Computed values

Task: estimate the DD-r2SCAN result for the (V_N + C_N) complex in beta-Si3N4 (on N bonded to 3 Si at 1.73 Å on average and N bonded to 3 Si at 1.74 Å on average, magnetization 1 μB per cell at charge +1 and 0 μB per cell at charge 0, not the lowest-energy form at charge +1) (remark: one charge is never the lowest (negative U); such values missed their lab check).
Answer: classical (Franck-Condon) emission energy for radiative electron capture at charge +1 4.24 eV, vertical optical ionization energy, electron to the conduction band, initial charge state 0 6.39 eV, Eem^vert (h⁺ capture, initial q = 0) 0.56 eV and vertical photoionization energy for hole emission from charge state +1 2.71 eV

Task: estimate the HSE06 result for the (V_Ga + Mg_Ga) complex in wurtzite GaN (spin magnetic moments of 2 and 3 μB in charge states 0 and -1, respectively, metastable in charge state 0) (remark: may be a broken-symmetry spin state; the spin is unsure; such energies were too low in their lab check).
Answer: classical (Franck-Condon) emission energy for radiative electron capture at charge 0 1.75 eV, vertical optical ionization energy, electron to the conduction band, initial charge state -1 2.66 eV, Eem^vert (h⁺ capture, initial q = -1) 0.55 eV and vertical photoionization energy for hole emission from charge state 0 1.46 eV

Task: estimate the HISS result for a C_O center in HfZrO4 (space group Pc, No. 7) (on the O sublattice with 2 Hf and 2 Zr neighbours, average bond length 2.19 Å, total magnetization 0 μB for q = +2 and 1 μB for q = +1, in a metastable structure at q = +2) (remark: one charge is never the lowest (negative U); such values missed their lab check).
Answer: classical (Franck-Condon) emission energy for radiative electron capture at charge +2 1.71 eV and vertical optical ionization energy, electron to the conduction band, initial charge state +1 4.68 eV

Task: estimate the HSE06 result for the (V_Si + Mg_Si) complex in 4H-SiC (space group P63mc, No. 186) (hk configuration on Si sites, total magnetic moment 2 μ_B for q = -2 and 3 μ_B for q = -3) (remark: the same atoms are lower as another defect; the spin is unsure; may be a broken-symmetry spin state; the pair isn't bound at some charges; such energies were too low in their lab check).
Answer: classical (Franck-Condon) emission energy for radiative electron capture at charge -2 0.74 eV, vertical optical ionization energy, electron to the conduction band, initial charge state -3 1.22 eV, Eem^vert (h⁺ capture, initial q = -3) 1.92 eV and vertical photoionization energy for hole emission from charge state -2 2.40 eV

Q: What does HISS give for the (Se_Si + Pt_Si) complex in diamond cubic Si (space group Fd-3m, No. 227) (spin magnetic moments of 1 and 2 μB in charge states +1 and 0, respectively) (remark: the spin is unsure; such values missed their lab check)?
A: The classical (Franck-Condon) emission energy for radiative electron capture at charge +1 is 0.42 eV, the vertical optical ionization energy, electron to the conduction band, initial charge state 0 is 0.71 eV, the Eem^vert (h⁺ capture, initial q = 0) is 0.71 eV and the vertical photoionization energy for hole emission from charge state +1 is 1.00 eV.

Q: What does DD-r2SCAN give for a Bi_Ga center in cubic GaAs (spin magnetic moments of 1 and 0 μB in charge states +1 and 0, respectively) (remark: such values missed their lab check)?
A: The classical (Franck-Condon) emission energy for radiative electron capture at charge +1 is 0.48 eV, the vertical optical ionization energy, electron to the conduction band, initial charge state 0 is 0.69 eV, the Eem^vert (h⁺ capture, initial q = 0) is 0.66 eV and the vertical photoionization energy for hole emission from charge state +1 is 0.86 eV.

Task: estimate the HSE06 result for a Pt_In center in ZB InP (spin magnetic moments of 3 and 2 μB in charge states 0 and -1, respectively) (remark: the spin is unsure; such energies were too low in their lab check).
Answer: classical (Franck-Condon) emission energy for radiative electron capture at charge 0 0.35 eV, vertical optical ionization energy, electron to the conduction band, initial charge state -1 0.75 eV, Eem^vert (h⁺ capture, initial q = -1) 0.60 eV and vertical photoionization energy for hole emission from charge state 0 1.00 eV

Task: estimate the DD-r2SCAN result for the (H_i + Ti_Ga) complex in beta-Ga2O3 (on Ga bonded to 6 O at 2.00 Å on average, magnetization 0 μB per cell at charge +2 and 1 μB per cell at charge +1, not the lowest-energy form at charge +1) (remark: the pair isn't bound at some charges; the host also self-traps holes; such values missed their lab check).
Answer: Eem^vert (h⁺ capture, initial q = +1) 2.53 eV and vertical photoionization energy for hole emission from charge state +2 4.81 eV

Task: estimate the r2SCAN result for the (Zr_Si + Al_Si) complex in alpha-quartz SiO2 (space group P3221, No. 154) (spin magnetic moments of 1 and 0 μB in charge states 0 and -1, respectively) (remark: the pair isn't bound at some charges; such energies were too low in their lab check).
Answer: classical (Franck-Condon) emission energy for radiative electron capture at charge 0 4.45 eV and vertical photoionization energy for hole emission from charge state 0 2.16 eV

Q: What does HSE06 give for Li on Al's site in wurtzite AlN (space group P63mc) (net spin 2 μB at charge 0 and 1 μB at charge -1) (remark: such energies were too low in their lab check)?
A: The classical (Franck-Condon) emission energy for radiative electron capture at charge 0 is 3.77 eV, the vertical optical ionization energy, electron to the conduction band, initial charge state -1 is 5.17 eV, the Eem^vert (h⁺ capture, initial q = -1) is 0.42 eV and the vertical photoionization energy for hole emission from charge state 0 is 1.82 eV.

Task: estimate the HSE06 result for a N_O center in cuprite Cu2O (spin magnetic moments of 2 and 1 μB in charge states +1 and 0, respectively) (remark: such energies were too low in their lab check).
Answer: classical (Franck-Condon) emission energy for radiative electron capture at charge +1 1.95 eV and vertical photoionization energy for hole emission from charge state +1 0.09 eV

Task: estimate the HISS result for the (H_i + Y_Hf) complex in monoclinic HfO2 (spin magnetic moments of 1 and 0 μB in charge states -1 and -2, respectively, metastable in charge state -1) (remark: one charge is never the lowest (negative U); the pair isn't bound at some charges; such values missed their lab check).
Answer: classical (Franck-Condon) emission energy for radiative electron capture at charge -1 0.98 eV and vertical optical ionization energy, electron to the conduction band, initial charge state -2 5.04 eV

Task: estimate the HISS result for the (V_In + Mo_In) complex in cubic In2O3 (on In bonded to 6 O at 2.19 Å on average and In bonded to 6 O at 2.19 Å on average, magnetization 0 μB per cell at charge +2 and 1 μB per cell at charge +1, not the lowest-energy form at charge +1) (remark: one charge is never the lowest (negative U); the host also self-traps holes; such values missed their lab check).
Answer: Eem^vert (h⁺ capture, initial q = +1) 1.07 eV and vertical photoionization energy for hole emission from charge state +2 3.53 eV

Task: estimate the HSE06 result for a C_O center in monoclinic ZrO2 (O site in a shell of 3 Zr, mean radius 2.09 Å, charge states +6 and +5 with net moments of 0 μB and 1 μB respectively) (remark: it has rearranged away from the named sites; one charge is never the lowest (negative U); an unsure charge correction; such energies were too low in their lab check).
Answer: classical (Franck-Condon) emission energy for radiative electron capture at charge +6 0.79 eV and vertical optical ionization energy, electron to the conduction band, initial charge state +5 4.37 eV

Q: What does r2SCAN give for a C_La center in hexagonal La2O3 (space group P-3m1, No. 164) (spin magnetic moments of 1 and 2 μB in charge states -2 and -3, respectively, metastable in charge state -2) (remark: one charge is never the lowest (negative U); the same atoms are lower as another defect; the host also self-traps holes; such energies were too low in their lab check)?
A: The Eem^vert (h⁺ capture, initial q = -3) is 1.57 eV and the vertical photoionization energy for hole emission from charge state -2 is 3.84 eV.

Task: estimate the r2SCAN result for interstitial Ta in alpha-Al2O3 (space group R-3c) (net spin 1 μB at charge +4 and 0 μB at charge +3) (remark: the same atoms are lower as another defect; an unsure charge correction; such energies were too low in their lab check).
Answer: classical (Franck-Condon) emission energy for radiative electron capture at charge +4 1.89 eV, vertical optical ionization energy, electron to the conduction band, initial charge state +3 5.66 eV, Eem^vert (h⁺ capture, initial q = +3) 1.49 eV and vertical photoionization energy for hole emission from charge state +4 5.26 eV

Task: estimate the HSE06 result for B on Si's site in Si2N2O (space group Cmc21) (net spin 2 μB at charge +1 and 1 μB at charge 0) (remark: such energies were too low in their lab check).
Answer: classical (Franck-Condon) emission energy for radiative electron capture at charge +1 5.43 eV and vertical photoionization energy for hole emission from charge state +1 1.17 eV

Q: What does r2SCAN give for Cl on O's site in cubic Y2O3 (space group Ia-3) (net spin 1 μB at charge 0 and 2 μB at charge -1) (remark: the host also self-traps holes; such energies were too low in their lab check)?
A: The Eem^vert (h⁺ capture, initial q = -1) is 3.20 eV.

Task: estimate the DD-r2SCAN result for a Tc_C center in cubic diamond (C) (spin magnetic moments of 2 and 1 μB in charge states +1 and 0, respectively) (remark: such values missed their lab check).
Answer: classical (Franck-Condon) emission energy for radiative electron capture at charge +1 4.12 eV, vertical optical ionization energy, electron to the conduction band, initial charge state 0 4.20 eV, Eem^vert (h⁺ capture, initial q = 0) 1.38 eV and vertical photoionization energy for hole emission from charge state +1 1.46 eV

Q: What does HISS give for a Ti_Zn center in zinc-blende ZnS (space group F-43m, No. 216) (spin magnetic moments of 1 and 2 μB in charge states +1 and 0, respectively) (remark: such values missed their lab check)?
A: The classical (Franck-Condon) emission energy for radiative electron capture at charge +1 is 1.54 eV, the vertical optical ionization energy, electron to the conduction band, initial charge state 0 is 2.43 eV, the Eem^vert (h⁺ capture, initial q = 0) is 1.49 eV and the vertical photoionization energy for hole emission from charge state +1 is 2.38 eV.

Q: What does HSE06 give for the (Si_Ga + Li_Zn) complex in InGaZnO4 (space group P2/m, No. 10) (no cation disorder, net spin moment per supercell 1 μB in charge state +1 and 0 μB in charge state 0) (remark: such energies were too low in their lab check)?
A: The classical (Franck-Condon) emission energy for radiative electron capture at charge +1 is 1.18 eV and the vertical photoionization energy for hole emission from charge state +1 is 1.84 eV.

Q: What does HSE06 give for Mg on Ti's site in anatase TiO2 (space group I41/amd) (net spin 1 μB at charge +1 and 0 μB at charge 0) (remark: the same atoms are lower as another defect; such energies were too low in their lab check)?
A: The classical (Franck-Condon) emission energy for radiative electron capture at charge +1 is 1.29 eV.

Task: estimate the DD-r2SCAN result for Ti on Zn's site in zinc-blende ZnSe (space group F-43m) (net spin 1 μB at charge +1 and 2 μB at charge 0) (remark: such values missed their lab check).
Answer: classical (Franck-Condon) emission energy for radiative electron capture at charge +1 1.03 eV, vertical optical ionization energy, electron to the conduction band, initial charge state 0 1.69 eV, Eem^vert (h⁺ capture, initial q = 0) 1.12 eV and vertical photoionization energy for hole emission from charge state +1 1.77 eV

Q: What does r2SCAN give for a N_Se center in 2H-WSe2 (spin magnetic moments of 1 and 0 μB in charge states 0 and -1, respectively) (remark: such energies were too low in their lab check)?
A: The classical (Franck-Condon) emission energy for radiative electron capture at charge 0 is 0.83 eV, the vertical optical ionization energy, electron to the conduction band, initial charge state -1 is 0.87 eV, the Eem^vert (h⁺ capture, initial q = -1) is 0.21 eV and the vertical photoionization energy for hole emission from charge state 0 is 0.25 eV.